| Formula | Symmetry | Theory | Volume [Å³ per atom] |
|---|---|---|---|
| Hf4AlC2As | P-6m2 | GGA-PBEsol | 15.9 |